{"compound": "hafnium(IV) oxide (HfO2)", "space_group": "Pca2_1", "system": "defect pair of a F-on-O substitution and a Ti-on-Hf substitution, charge -1, spin 1, on the O site with 3 Hf at a mean 2.10 Å, about C1 symmetry, nucleus: O with 3 Hf at 2.10 to 2.16 Å and 1 Ti at 2.16 Å, 2.16 Å from the atom with the most spin", "method": "DFT-HSE06", "remark": "the electron may be partly the host's own", "isotropic ¹⁷O hyperfine coupling a [MHz]": 2.37, "axial ¹⁷O hyperfine coupling b (A∥ = a + 2b) [MHz]": 0.55, "quadrupole coupling eQVzz/h of ¹⁷O [MHz]": -1.43, "field-gradient asymmetry η": 0.54, "net spin on the atom (in its Voronoi cell) [electrons]": 0.033, "net s spin on the atom (in its PAW sphere) [electrons]": -0.001}
{"compound": "monoclinic zirconium(IV) oxide", "system": "defect pair of an Al-on-Zr substitution and a Ge-on-Zr substitution, charge 0, spin 1/2, about C1 symmetry, nucleus: O with 1 Al at 1.96 Å and 2 Zr at 2.02 to 2.04 Å, 2.5 Å from the atom with the most spin", "method": "r2SCAN on HSE06 geometries", "remark": "a lower, rearranged state exists; in a test radical the isotropic part was over 25% off the all-electron value", "isotropic ¹⁷O hyperfine coupling a [MHz]": -10.8, "axial ¹⁷O hyperfine coupling b (A∥ = a + 2b) [MHz]": -9.31}
{"compound": "HfSiO4", "space_group": "I41/amd", "system": "vacancy of Si, charge +2, spin 2, about Cs symmetry, nucleus: O with 1 Si at 1.86 Å and 2 Hf at 2.28 to 2.30 Å, 4.56 Å from the atom with the most spin, mean of 2 alike", "method": "DD-PBE0 on HSE06 geometries", "remark": "a lower, rearranged state exists; the state is in doubt", "isotropic ¹⁷O hyperfine coupling a [MHz]": -13.0, "axial ¹⁷O hyperfine coupling b (A∥ = a + 2b) [MHz]": -32.0, "quadrupole coupling eQVzz/h of ¹⁷O [MHz]": -13.2, "net spin on the atom (in its Voronoi cell) [electrons]": 0.847}
{"compound": "magnesium monoxide (MgO)", "space_group": "Fm-3m", "system": "defect pair of a F-on-O substitution and a Ti-on-Mg substitution, charge +1, spin 1, about C4v symmetry, nucleus: O with 6 Mg at 2.08 to 2.15 Å, 3.62 Å from the atom with the most spin, mean of 4 alike", "method": "DD-PBE0 on HSE06 geometries", "isotropic ¹⁷O hyperfine coupling a [MHz]": -0.06, "axial ¹⁷O hyperfine coupling b (A∥ = a + 2b) [MHz]": -0.26, "quadrupole coupling eQVzz/h of ¹⁷O [MHz]": 0.36, "net spin on the atom (in its Voronoi cell) [electrons]": 0.001}
{"compound": "α-Al2O3", "space_group": "R-3c", "system": "C on O's site next to interstitial Cu, charge +1, spin 1, about C1 symmetry, nucleus: O with 4 Al at 1.92 to 2.07 Å and 1 Cu at 2.10 Å, 2.8 Å from the atom with the most spin", "method": "DD-PBE0 on HSE06 geometries", "isotropic ¹⁷O hyperfine coupling a [MHz]": -20.6, "axial ¹⁷O hyperfine coupling b (A∥ = a + 2b) [MHz]": -4.83, "quadrupole coupling eQVzz/h of ¹⁷O [MHz]": 1.81, "net spin on the atom (in its Voronoi cell) [electrons]": 0.055}
{"compound": "alpha-quartz silicon(IV) oxide", "system": "defect pair of a P-on-Si substitution and a Zr-on-Si substitution, charge 0, spin 1/2, about C1 symmetry, nucleus: O with 1 P at 1.58 Å and 1 Zr at 1.99 Å, 1.58 Å from the atom with the most spin", "method": "PBEsol on HSE06 geometries", "remark": "this charge is never the stable one", "isotropic ¹⁷O hyperfine coupling a [MHz]": -12.3, "axial ¹⁷O hyperfine coupling b (A∥ = a + 2b) [MHz]": -3.47, "quadrupole coupling eQVzz/h of ¹⁷O [MHz]": -4.93, "net spin on the atom (in its Voronoi cell) [electrons]": 0.022}
{"compound": "β-gallium sesquioxide", "space_group": "C2/m", "system": "defect pair of a Li-on-Ga substitution and a Si-on-Ga substitution, charge +1, spin 1, on the Ga site with 4 O at a mean 1.84 Å and the Ga site with 4 O at a mean 1.84 Å, about C1 symmetry, nucleus: O with 1 Li at 1.97 Å and 2 Ga at 2.00 to 2.03 Å, with the most spin", "method": "PBEsol on HSE06 geometries", "isotropic ¹⁷O hyperfine coupling a [MHz]": -12.8, "axial ¹⁷O hyperfine coupling b (A∥ = a + 2b) [MHz]": -50.2, "quadrupole coupling eQVzz/h of ¹⁷O [MHz]": -9.63, "net spin on the atom (in its Voronoi cell) [electrons]": 0.718}
{"compound": "hexagonal La2O3", "space_group": "P-3m1", "system": "Al on La's site next to Y on La's site, charge +1, spin 1/2, about C1 symmetry, nucleus: O with 1 Y at 2.30 Å, 3 La at 2.41 to 2.50 Å and 1 O at 2.47 Å, 2.47 Å from the atom with the most spin", "method": "PBEsol on HSE06 geometries", "remark": "a lower, rearranged state exists", "isotropic ¹⁷O hyperfine coupling a [MHz]": -25.7, "axial ¹⁷O hyperfine coupling b (A∥ = a + 2b) [MHz]": -40.3, "quadrupole coupling eQVzz/h of ¹⁷O [MHz]": -4.46, "net spin on the atom (in its Voronoi cell) [electrons]": 0.267}
{"compound": "hafnium zirconate (HfZrO4)", "space_group": "Pc", "system": "W-on-Hf substitution, polar orthorhombic phase, Hf and Zr in alternate (001) planes, charge -2, spin 1, about C1 symmetry, nucleus: O with 2 Zr at 2.12 to 2.24 Å, 1 W at 2.18 Å and 1 Hf at 2.24 Å, 2.18 Å from the atom with the most spin", "method": "DFT-HSE06", "remark": "this charge is never the stable one", "isotropic ¹⁷O hyperfine coupling a [MHz]": -4.12, "axial ¹⁷O hyperfine coupling b (A∥ = a + 2b) [MHz]": 2.30, "net spin on the atom (in its Voronoi cell) [electrons]": 0.076, "net s spin on the atom (in its PAW sphere) [electrons]": 0.001, "net p spin on the atom (in its PAW sphere) [electrons]": 0.020}